Calculations on Mg3CdO2S2 (C2) with SevenNet-l3i5+D3(BJ) (machine-learned potential) yield a bulk modulus of 73 GPa.
With HSE06, we obtain for tetragonal V2CuGa (#123) a bulk modulus of 175 GPa.
With PBEsol, we obtain for AlB (R-3m) a bulk modulus of 143 GPa.
Calculations on rhombohedral Sc4SSe3Te2 (#160) with rVV10 yield a bulk modulus of 36 GPa.
With MACE-MPA-0 (machine-learned potential), we obtain for tetragonal YGeS (#129) a bulk modulus of 68 GPa.
With SevenNet-0 (machine-learned potential), we obtain for monoclinic Sr2O5I (#5) a bulk modulus of 59 GPa.
With HSE06, we obtain for rhombohedral LiRuBr6 (#148) (remark: not the ground state) a bulk modulus of 13 GPa.
Calculations on SrIn2H2 (P-3m1) with PBEsol yield a bulk modulus of 40 GPa.
Calculations on orthorhombic Ti5Ga (#65) with MACE-MPA-0 (machine-learned potential) yield a bulk modulus of 113 GPa.
With PBEsol, we obtain for rhombohedral SrNiZn2 (#160) a bulk modulus of 58 GPa.
Calculations on La3AsO6 (R-3) with SevenNet-l3i5 (machine-learned potential) yield a bulk modulus of 105 GPa.
With PBEsol, we obtain for orthorhombic CaMg2SeS2 (#71) a bulk modulus of 66 GPa.